Formula & Space group & System & Method & Calculated direct gap Eg,dir [eV] \\
\hline
PbZnTe2 & R3m, No. 160 & (0001)-plane biaxial strain: -1% & DD-r2SCANH & 1.524 \\